Simulation summary

[rVV10] trigonal ZrPt2SSe5 in #156 (remark: without LO-TO splitting): highest zone-center phonon frequency = 293 cm-1
[HSE06] trigonal Sc2InAlN4 in #156, same cell size and shape as Sc2GaAlN4 (remark: without LO-TO splitting): highest zone-center phonon frequency = 823 cm-1
[PBEsol] monoclinic Ba2SnO4 in #11, at 4 GPa (remark: without LO-TO splitting): highest zone-center phonon frequency = 673 cm-1
[r²SCAN] trigonal ZnCd5S2Te4 in #156 (remark: without LO-TO splitting): highest zone-center phonon frequency = 305 cm-1
[PBEsol] cubic ScNi4Ga in #216 (remark: without LO-TO splitting): highest zone-center phonon frequency = 391 cm-1
[PBEsol] orthorhombic Si4C3Ge in #25, (001)-plane biaxial strain: +2% (remark: without LO-TO splitting): highest zone-center phonon frequency = 777 cm-1
[r²SCAN] tetragonal SrCu2Te2 in #139 (remark: without LO-TO splitting): highest zone-center phonon frequency = 142 cm-1
[PBEsol] Mg5Pt3 in Cmmm (remark: without LO-TO splitting): highest zone-center phonon frequency = 381 cm-1